With hybrid DFT (HSE06), we obtain for CoRuNiSi$_6$ in P3m1 a computed band gap of 0.00 eV.
With hybrid DFT (HSE06), we obtain for Hf$_2$Al in Cmcm a computed band gap of 0.00 eV.
With hybrid DFT (HSE06), we obtain for Ba$_2$Si$_3$O$_8$ in P2$_1$ (-0.75% biaxial strain in the (001) plane) a computed band gap of 6.31 eV.
With hybrid DFT (HSE06), we obtain for Cu$_2$HgPbS$_3$Se in Cc a computed band gap of 0.00 eV.
With hybrid DFT (HSE06), we obtain for Fe$_5$Co$_6$In in Immm (+1.6% biaxial strain in the (001) plane, other dimensions held) a computed band gap of 0.00 eV.
Calculations on LaAlTiO5 in C2/c (+3% biaxial strain in the (001) plane) with hybrid DFT (HSE06) yield a computed band gap of 5.10 eV.
With mBEEF, we obtain for C16H11ClO in P1 a computed band gap of 2.46 eV.
With DFT (r2SCAN), we obtain for ordered Ga$_{0.4}$Al$_{0.6}$As$_{0.2}$Sb$_{0.8}$ in Cm a computed band gap of 0.77 eV.
With TM, we obtain for TaHg$_3$ in P$\bar{6}$m2 (on the lattice of TaAu3) a computed band gap of 0.00 eV.
Calculations on S in C2/c (at 2 GPa) with PBEsol0 yield a computed band gap of 3.69 eV. As measured, S (Fddd) at ambient pressure has a band gap of 2.5 eV.
Calculations on TaAsSe in P4/nmm with PBEsol+SOC yield a computed band gap of 0.00 eV.
Calculations on PbZn$_4$Se$_2$Te$_3$ in I$\bar{4}$m2 with hybrid DFT (HSE06) yield a computed band gap of 1.35 eV.
Calculations on Sn$_2$HgSeTe$_2$ in I4/mmm (on the lattice of Pb2HgSeTe2) with hybrid DFT (HSE06) yield a computed band gap of 0.00 eV.
With r2SCAN+rVV10, we obtain for Nb$_3$TeI$_7$ in P3m1 a computed band gap of 0.62 eV.
Calculations on ordered Ge$_{0.5}$Sn$_{0.5}$O$_2$ in C2 with hybrid DFT (HSE06) yield a computed band gap of 4.31 eV.
With DFT (r2SCAN), we obtain for Hf2TiMoN2 in Amm2 a computed band gap of 0.00 eV.
With r2SCAN+SOC, we obtain for Pd$_2$CuIn in P4/mmm (+2% biaxial strain in the (110) plane) a computed band gap of 0.00 eV.
With DFT (r2SCAN), we obtain for Co$_2$Pt$_2$PdNi in P4mm (+1.5% biaxial strain in the (001) plane, other dimensions held) a computed band gap of 0.00 eV.
With DFT (LDA), we obtain for C4H12Br4CuN2 in C2/c (at 6 GPa) a computed band gap of 0.33 eV.
Calculations on B$_3$P$_2$As in P3m1 with DFT (PBEsol) yield a computed band gap of 0.96 eV.
Calculations on Cu2MoSe4 in I-42m with hybrid DFT (HSE06) yield a computed band gap of 1.55 eV.
Calculations on LaAg$_2$AlPb in I4$_1$/amd with DFT (PBEsol) yield a computed band gap of 0.00 eV.
Calculations on CuBi in Pmma (-2% biaxial strain in the (001) plane) with rev-vdW-DF2 yield a computed band gap of 0.00 eV. Experimentally, unstrained CuBi (phase not stated) has a band gap of 0 eV (a metal, no gap).
With hybrid DFT (HSE06), we obtain for TaNb$_2$MoC$_4$ in Cm a computed band gap of 0.00 eV.